r²SCAN+rVV10 predicts that CsRbSc2O4 (space group P-6m2) has a volume of 15.2 Å³ per atom.
derived from HSE06, and from the study of a defect (r²SCAN, against HSE06's band edges) predicts that the Na_Sr defect in SnBi2Sr5O12 (space group #14) has a distance of the dopant's acceptor level from the nearer band edge of 1.01 eV.